Computed values

We ran rev-vdW-DF2 on Ni₈Ru in I4/mmm, no. 139 and found that its net magnetization is 0.62 μB/atom.
We ran HSE06 on F₅NiY in C2/c, no. 15 (remark: not the ground state) and found that its net magnetization is 0.29 μB/atom.
We ran r2SCAN on Co₃IrMg₄Sn₄ in I4̄2m, no. 121 (remark: doubtful: the cell isn't fully relaxed) and found that its net magnetization is 0.15 μB/atom.
We ran PBEsol on the NaCl-type plutonium arsenide(001) surface (11.5 Å thick film) and found that its net magnetization is 2.50 μB/atom.
When RuAgCu2 in P3m1 is calculated with r2SCAN (remark: doubtful), the net magnetization is 0.28 μB/atom.
We ran HSE06 on the CoMnSn₄(100) surface in I422, no. 97 (12.9 Å thick film) and found that its net magnetization is 0.81 μB/atom.
We ran PBEsol on the I₆MnRb₂(111) surface in Fm3̄m, no. 225 (19.2 Å thick film) and found that its net magnetization is 0.33 μB/atom.
We ran PBEsol on Sr2FeMoO6 in I4/m and found that its net magnetization is 0.40 μB/atom. As measured, it has a saturation moment per atom of 0.326 μB (tetragonal double perovskite, polycrystal, 5 K, magnetisation curve).
We ran r2SCAN+rVV10 on ClNiO₃Sr₂ in P4/nmm, no. 129 and found that its net magnetization is 0.14 μB/atom.
We ran r2SCAN on MnPt₅ in Cmmm, no. 65 and found that its net magnetization is 0.85 μB/atom.
We ran mBEEF on FeNi₄Pt₄ in I4/mmm, no. 139 and found that its net magnetization is 0.90 μB/atom.
We ran r2SCAN on the F₆MnNi(112̄0) surface in R3̄, no. 148 (12.4 Å thick film) and found that its net magnetization is 0.62 μB/atom.
When the (001) surface of NpSb in Fm-3m (15.3 Å film) is calculated with PBEsol+D3(BJ)-ATM, the net magnetization is 1.97 μB/atom.
We ran HSE06 on the (100) surface of Fe3Pt2Ni in C2/m (6.4 Å film) and found that its net magnetization is 1.92 μB/atom.
When the CCoZr(101̄0) surface in P6̄2m, no. 189 (5.1 Å thick film) is calculated with r2SCAN, the net magnetization is 0.33 μB/atom.
When CuFe₄NiPt₃ in Cm, no. 8 is calculated with PBEsol, the net magnetization is 1.42 μB/atom.